{"formula": "Sr₃Ca₃HfO₈", "sg": "#12", "case": "+2% uniaxial strain parallel to [001]", "xc": "r²SCAN", "electron effective mass m* [m0]": 0.65}
{"formula": "Ir6NiRu", "sg": "Cmmm", "case": "+2.4% biaxial strain in the (001) plane", "xc": "r²SCAN", "remark": "doubtful: the average over energy may be far from the value at the Fermi level itself, and can even change the other way", "D(E) averaged from about 0.2 eV below to about 0.2 eV above E_F [states/eV per atom]": 1.121}
{"formula": "Sn₃Ge₃Se₅Te", "sg": "#99", "case": "under biaxial strain of -0.8% in the (001) plane", "xc": "r²SCAN", "calculated bandgap [eV]": 0.25}
{"formula": "WCo₇", "sg": "#225", "case": "in the WCu₇ lattice", "xc": "PBEsol", "calculated bandgap [eV]": 0.00}
{"formula": "CaHfN2", "sg": "I41/amd", "xc": "HSE06", "V/N [Å³/atom]": 12.9}
{"formula": "CaIr2In2", "sg": "I4/mmm", "case": "+1% uniaxial strain along [001]", "xc": "r²SCAN", "V/N [Å³/atom]": 21.7}
{"formula": "Cu4CdHgI8", "sg": "Amm2", "xc": "SCAN+rVV10", "m_h* (harmonic average over directions) [m0]": 0.593}
{"formula": "ScAl₂N₃", "sg": "#38", "xc": "vdW-DF", "calculated smallest valence-to-conduction band gap at the same k-point [eV]": 2.551}
{"formula": "NiAgCu₂", "sg": "#10", "case": "(100) in-plane biaxial strain of +2%, no out-of-plane cell relaxation", "xc": "HSE12s", "calculated bandgap [eV]": 0.00}
{"formula": "Zr₄O₂SbS", "sg": "#187", "case": "in the Zr₄C₂SbS lattice", "xc": "HSE06", "calculated bandgap [eV]": 0.00}
{"formula": "InSbSnTe4", "case": "sheet", "xc": "vdW-DF", "remark": "doubtful", "CBM depth below vacuum [eV]": 4.32}
{"formula": "Ti₂MoSi₂", "sg": "#127", "xc": "PBEsol", "V/N [Å³/atom]": 14.5}
{"formula": "Fe₆In₂N", "sg": "#225", "xc": "HSE06", "remark": "doubtful: it includes the strain energy of another functional's geometry", "formation energy from the elements [eV atom⁻¹]": 0.25}
{"formula": "tetragonal bilayer strontium ruthenate", "case": "(110) in-plane biaxial strain of +2%, no out-of-plane cell relaxation", "xc": "PBEsol", "calculated bandgap [eV]": 0.00}
{"formula": "Ni2Si", "sg": "Pnma", "case": "-1.5% biaxial strain in the (100) plane", "xc": "r²SCAN", "calculated bandgap [eV]": 0.00, "measured": "unstrained Ni2Si (Pnma): band gap 0 eV (metallic, no gap)"}
{"formula": "MgRh₂S₄", "sg": "#227", "case": "in the MnRh₂S₄ lattice", "xc": "vdW-DF2", "polycrystalline Poisson's ratio ν (Hill average)": 0.348, "longitudinal sound velocity v_l (polycrystalline) [km/s]": 5.712, "aggregate shear-wave velocity V_S [km/s]": 2.755, "Debye temperature from elastic wave velocities [K]": 343.4}